Na2AsS3 (space group C2/m) by r2SCAN => volume 23.8 Å³ per atom
Pu5Ru2Pt (space group I4/mcm, no. 140) by r2SCAN => shear modulus 20 GPa, Young's modulus 55 GPa
Sc5AsSe4 (space group Immm) by PBEsol => magnetic moment 0.00 μB per atom
Y3Te2 (space group Pnma) by r2SCAN => shear modulus 38 GPa, Young's modulus 97 GPa
Ba3O (space group Cmme, no. 67) by LDA => formation energy -1.34 eV per atom
Ti3RhC2 (space group P63/mmc, no. 194) by r2SCAN => formation energy -0.90 eV per atom
Zn3InAlO6 (space group R3m, no. 160) by a fit to the RPA's screening (on r2SCAN's bands) => inverse range of the screening 1.42 Å⁻¹
beta-Ta3Ge by r2SCAN+rVV10 => shear modulus 85 GPa, Young's modulus 226 GPa